Np (P4/nmm, No. 129), +2.4% (001) biaxial strain by SOGGA11 => near-Fermi-level density of states (DOS, window half-width ≈ 0.2 eV) 2.374 states/eV per atom, average vF 1.896 10⁵ m/s, strain energy Es 30.25 meV/atom, ⟨σ∥⟩ (tension positive) 10.02 GPa